Simulation summary

* Zr2CTe in P63/mmc: r²SCAN+rVV10 magnetic moment per atom 0.0 μB/atom
* ZnGa2SnP4 in I-42m: r²SCAN ionisation energy of a hydrogen-like donor 51.0 meV, effective donor Bohr radius a<sub>D</sub> 11.6 angstrom, static relative permittivity ε<sub>r</sub> screening a point charge 12.1
* (110) tetragonal Zr<sub>3</sub>Ge surface in P4<sub>2</sub>/n, No. 86: the study of a molecule's splitting in DFT (RPBE, on a path from the gas that only a learned potential relaxed) (remark: on (110)) RPBE activation energy for H<sub>2</sub> dissociation from the gas phase 0.00 eV
* LiNb5Ru6 in Immm: r²SCAN incompressibility 232 GPa
* (20-21) ReB2-type MnB<sub>2</sub> surface: r²SCAN electron work function 4.4 eV [experimental value: MnB2 (P6/mmm): work function 4.14 eV (probably effective work function, thermionic emission)]
* (100) cubic Ga<sub>2</sub>Nb<sub>4</sub>C surface in Fd-3m, No. 227: r²SCAN γ<sub>surf</sub> 2.5 J m-2
* orthorhombic MgBa<sub>2</sub>P<sub>2</sub> in Cmc2<sub>1</sub>, No. 36: evGW0 from r²SCAN evGW0 direct band gap 2.10 eV
* tetragonal InHg<sub>2</sub>AgTe<sub>4</sub> in I-4, No. 82: derived from HSE06, and from the study of doping limits (r²SCAN+rVV10, against HSE06's band edges) separation of the n-type and p-type Fermi-level pinning energies 0.43 eV